Simulation summary

Crystal  Symmetry  Method  Computed VBM–CBM gap [eV]
monoclinic Sn₂TeS  #11  HSE06 with spin-orbit coupling  0.70
trigonal LaAl₃Br₁₂  #152  DD-RSH-CAM with spin-orbit coupling  6.73